[HSE06] tetragonal barium hafnium oxide Ba3HfO5 (I4/mcm): calculated band gap = 4.19 eV
[r2SCAN] tetragonal cobalt nickel gallium antimonide CoNi12Ga2Sb(001) surface (P4/mmm): surface energy = 1.65 J/m²